formula  space group  case  method  remark  result
VHf2Se6 (vanadium hafnium selenide)  P-31m  -  r²SCAN+rVV10+SOC  -  net spin moment 0.13 μ_B/atom
Y-Co-Zn-Al compound Y3CoZn2Al3  P-62m  -  SevenNet-l3i5 (machine-learned potential)  -  atomic volume 19.8 Å3/atom
C2H3P5O2  P212121  -  HSE06+D3(BJ)  -  calculated smallest direct gap 2.063 eV; orientationally averaged effective hole mass (harmonic average) 2.099 m_e
BaFePtP2 (barium iron platinum phosphide)  F222  -  DFT-HSE06  -  DOS near E_F (about ±0.4 eV) 0.345 states/eV per atom; maximum local spin moment 3.194 Bohr magnetons
Sc-Ru-Co compound Sc4RuCo  I422  at 2 GPa  DFT-HSE06  -  atomic volume 18.8 Å3/atom
Au5In2  Cccm  -  DFT-HSE06  -  DOS near E_F (about ±0.4 eV) 0.264 states/eV per atom
Ba1 Na2 Se4 Si1  I-42m  -  WC  -  orientationally averaged effective hole mass (harmonic average) 0.960 m_e
B3 N6 Na1 Pb2 Sr2  Fmmm  -  rev-vdW-DF2  -  atomic volume 15.8 Å3/atom
AgAuIn2S4 (silver gold indium sulfide)  P2221  -  DFT-HSE06  doubtful: it includes the strain energy of another functional's geometry  E_f -0.44 eV per atom
Bi1 Ga1 Se2 Te1  P3m1  +0.8% biaxial strain in the (0001) plane  rev-vdW-DF2  -  DOS near E_F (about ±0.2 eV) 0.096 states/eV per atom
BeAg2GeSe4  Aem2  -  MACE-MPA-0 (machine-learned potential)  -  arithmetic mean of the Voigt and Reuss shear moduli 11.91 GPa; polycrystalline Young's modulus (Hill) 32.88 GPa; highest zone-center phonon frequency of the computed cell 516.6 cm⁻¹; ΔE relative to the I-4 configuration 66.59 meV per atom; ν_H 0.381; speed of sound (longitudinal, polycrystalline) 3.415 km s⁻¹
Ti2MnCdC (titanium manganese cadmium carbide)  P4/mmm  -  GAM  doubtful: a missing or small moment may come from starting with too little spin, or none  atomic volume 13.9 Å3/atom
CS2 (carbon disulphide)  Cmce  -  rev-vdW-DF2  -  lowest photon energy hν with α ≥ 10 μm⁻¹ 2.987 eV; reflectance at 589 nm 20.29 %; RI at 589 nm 2.639; absorption index k at 589 nm 0.000; RI at 193 nm 1.659; absorption index k at 193 nm 0.217
Ag-Au-Al compound AgAuAl  Cmmm  -  EAM (force field)  doubtful: it relaxed to a cell whose proportions differ from the given one's by over 8%  atomic volume 17.3 Å3/atom
Ru-Cu-Al compound RuCuAl  Imma  -  DFT-PBEsol  -  E_f -0.09 eV per atom
cubic BaFeO3  -  +1.2% uniaxial strain along [001]  DFT-PBEsol  -  calculated band gap 0.00 eV
Ca2FeMoO6 (calcium iron molybdenum oxide)  Fm-3m  -  DFT-r2SCAN  -  E_f -2.54 eV per atom
ordered InP0.5As0.5  Pm  +1.5% biaxial strain in the (100) plane, other dimensions held  DFT-r2SCAN  -  energy difference ΔE with respect to the unstrained lattice 5.452 meV per atom; average in-plane normal stress (+ tensile, − compressive) 2.121 GPa
N4 S3 Se1 Sr10  P1  -1% biaxial strain in the (010) plane  rev-vdW-DF2  -  orientationally averaged effective hole mass (harmonic average) 1.853 m_e
As2 Ba1 Mg1 O1 Sr2  I4mm  -  DFT-r2SCAN  -  E_f -1.60 eV per atom
Li2MgSiS4  I-4  +2% biaxial strain in the (001) plane  DFT-r2SCAN  -  m_e* 0.49 m_e
S2 Se1 Te1 Zn4  Pm  -2.4% biaxial strain in the (001) plane  DFT-r2SCAN  -  m_e* 0.19 m_e
Fe-Ni-Pd compound Fe2Ni5Pd5  Pmm2  Pmm2 order with 67% unlike pairs  BEEF-vdW  -  net spin moment 0.92 μ_B/atom
C1 Mn2 Si1 Zr1  Cmcm  spins alternating (100) planes  DFT-PBEsol  -  atomic volume 12.1 Å3/atom
CsBaAs  P-62m  -  MS-B86bl  -  atomic volume 41.3 Å3/atom
Li-Mg-Al compound Li3MgAl4  P-4m2  -  PET-OMAD-S (machine-learned potential)  -  atomic volume 16.7 Å3/atom
CaPd4O8 (calcium palladium oxide)  R-3m  +1.5% biaxial strain in the (0001) plane  DFT-r2SCAN  -  lattice parameter a 6.282 Å; c-axis lattice parameter 16.32 Å; mass per unit volume 5.302 g/cm3; mean NN distance 2.075 Å; min. O–1NN distance 2.030 Å; d_max from O to its first coordination shell 2.178 Å
Mg2 O3 Te2 Zn3  P1  -  DFT-r2SCAN  -  E_f -1.36 eV per atom
Ba2YAgO4 (barium yttrium silver oxide)  P4/mmm  at 10 GPa  DFT (LDA)  -  atomic volume 17.4 Å3/atom
Co-Pt-Cu compound CoPt5Cu4  P4/mmm  -  EAM (force field)  without LO-TO splitting  highest optical phonon frequency at Γ 243 cm⁻¹
Ge6 Se8 Sn1  R-3  +3.6% shear strain between [1-100] and [0001]  rev-vdW-DF2  -  calculated band gap 0.26 eV
C14H14N4O6  P-1  at 3 GPa  TM  -  calculated band gap 1.94 eV